{"compound": "AlGaLaZn₂", "space_group": "Imm2", "method": "DFT-PBEsol", "electronic DOS in a window of about ±0.2 eV centered on the Fermi energy [states/eV per atom]": 0.289, "GH [GPa]": 53.28, "isotropic Young's modulus in the Voigt–Reuss–Hill (VRH) scheme [GPa]": 131.5, "Poisson's ratio (Voigt–Reuss–Hill average)": 0.234, "longitudinal wave velocity of the polycrystalline aggregate [km s⁻¹]": 4.911, "speed of sound (shear waves, polycrystal) [km s⁻¹]": 2.893}
{"compound": "theta-Al₂Cu", "space_group": "I4/mcm", "system": "point defect Sb_{Al}, 25% Sb doping", "method": "DFT (LDA)", "electronic DOS in a window of about ±0.4 eV centered on the Fermi energy [states/eV per atom]": 0.310}
{"compound": "TaCoTe2", "space_group": "P21/c", "system": "sheet, 2 layers", "method": "rVV10", "work function φ [eV]": 4.51}
{"compound": "Ba2SrRuO6", "space_group": "R-3", "method": "DFT-r2SCAN", "remark": "not the ground state", "electronic DOS in a window of about ±0.4 eV centered on the Fermi energy [states/eV per atom]": 0.349, "electron spin polarization in an energy window around EF [%]": 98.74, "maximum atom-resolved spin moment [μ_B]": 1.412}
{"compound": "RuSi₃Th(100) surface", "space_group": "I4mm", "system": "t_film = 6.3 Å", "method": "r2SCAN+SOC", "surface energy [J m-2]": 1.53}
{"compound": "BaGa₂LaPd₂", "system": "(11-20) film, thickness ≈ 9 Å, Pb substituted for the outermost Ga", "method": "DFT-r2SCAN", "work function φ [eV]": 3.43}
{"compound": "Nb2WTiO8", "space_group": "Cmmm", "method": "DFT-PBEsol", "electronic DOS in a window of about ±0.4 eV centered on the Fermi energy [states/eV per atom]": 0.492}
{"compound": "As₅AuSr₈", "space_group": "I4̄", "system": "neutral point defect Asᵢ, 28-site supercell, all Δμ = 0 relative to the elemental phases", "method": "DFT-HSE06", "remark": "doubtful: it includes the strain energy of another functional's geometry", "energy of formation [eV]": 0.22}
{"compound": "H₂PdRb₂", "space_group": "I4/mmm", "method": "DFT-r2SCAN", "c44 [GPa]": 4.63, "Poisson's ratio (Voigt–Reuss–Hill average)": 0.287, "longitudinal wave velocity of the polycrystalline aggregate [km s⁻¹]": 2.664, "speed of sound (shear waves, polycrystal) [km s⁻¹]": 1.457, "ΘD (elastic) [K]": 168.4}
{"compound": "Co₃Pt", "space_group": "Fmmm", "method": "DFT-PBEsol", "longitudinal wave velocity of the polycrystalline aggregate [km s⁻¹]": 5.433, "speed of sound (shear waves, polycrystal) [km s⁻¹]": 2.872, "ΘD (elastic) [K]": 420.7}
{"compound": "InSbSn₂Te₅", "space_group": "Cmc2₁", "method": "r2SCAN+rVV10", "CBM effective mass [m0]": 0.26}
{"compound": "Ni₂TaTe₃", "system": "point defect Pd_{Ni} (9-fold site) in a sheet, 1 out of 12", "method": "DFT-HSE06", "ΔE_sub [eV]": -0.01}
{"compound": "melilite-type Ba₂CuGe₂O₇", "system": "point defect F_{O} (next to 2 Ge), 1 out of 28", "method": "DFT-PBEsol", "theoretical largest energy gap near the Fermi level [eV]": 1.142, "theoretical gap between the highest occupied and lowest unoccupied levels [eV]": 0.000}
{"compound": "nickel antimony sulfide (NiSbS)", "space_group": "P2₁3", "system": "(001) slab, t_film = 8.8 Å", "method": "DFT-PBEsol", "electronic DOS in a window of about ±0.2 eV centered on the Fermi energy [states/eV per atom]": 0.439}
{"compound": "Ag₂BaSe₄V", "space_group": "I222", "method": "mBEEF", "remark": "doubtful: it includes the strain energy of another functional's geometry", "E_form [eV atom⁻¹]": -0.86}
{"compound": "Br₅ClCs₂Ir(100) surface", "space_group": "I4mm", "system": "t_film = 11.0 Å", "method": "DFT (LDA)", "work function φ [eV]": 5.99}
{"compound": "cubic boron phosphide", "system": "point defect Pt_{B}, 1 out of 27", "method": "DFT-r2SCAN", "remark": "doubtful", "net spin magnetic moment per cell [μ_B]": 0.185, "maximum atom-resolved spin moment [μ_B]": 0.028}
{"compound": "CaIMgSb", "system": "sheet", "method": "DFT-r2SCAN", "ionization potential (IP) [eV]": 5.43}
{"compound": "CoGe₂IrLa", "space_group": "I4̄m2", "method": "r2SCAN+rVV10", "theoretical E_gap [eV]": 0.00}
{"compound": "paramontroseite VO2", "space_group": "Pnma", "system": "(100) surface, 13.9 Å film", "method": "DFT-HSE06", "electronic DOS in a window of about ±0.2 eV centered on the Fermi energy [states/eV per atom]": 0.055, "electron spin polarization in an energy window around EF [%]": 100, "maximum atom-resolved spin moment [μ_B]": 0.943}
{"compound": "C15 Cr₂Ti", "system": "point defect La_{Ti}, 1 out of 8", "method": "DFT-HSE06", "electronic DOS in a window of about ±0.4 eV centered on the Fermi energy [states/eV per atom]": 0.540}
{"compound": "Pt₂Sn₃", "space_group": "P6₃/mmc", "system": "point defect Cu_{Pt}, 25% Cu doping", "method": "HSEsol", "electronic DOS in a window of about ±0.4 eV centered on the Fermi energy [states/eV per atom]": 0.265}
{"compound": "coesite (silica)", "system": "point defect Li_{Si} (site 1 of 2), 1 out of 8", "method": "optPBE-vdW", "net spin magnetic moment per cell [μ_B]": 3, "maximum atom-resolved spin moment [μ_B]": 0.578}
{"compound": "Ge₅TeY₈", "space_group": "I4̄", "method": "TM", "electronic DOS in a window of about ±0.4 eV centered on the Fermi energy [states/eV per atom]": 0.685}